Calculated properties

At the r²SCAN with HSE06's shift level, aluminum germanium titanium oxide glass (Ge/(Al+Ge+Ti) = 0.25, Ti/(Al+Ge+Ti) = 0.09) (remark: a learned potential made the glass) shows a calculated Tauc optical gap of 4.837 eV and an index of refraction (n) for 633 nm light of 1.764.